Simulation summary

DFT (r2SCAN) run on SmCoGa5 (space group P4/mmm) finished: shear modulus G = 62 GPa, modulus of elasticity in tension = 153 GPa
r2SCAN+rVV10 run on CaCuIn3 (space group Pnma, No. 62) finished: shear modulus G = 34 GPa, modulus of elasticity in tension = 86 GPa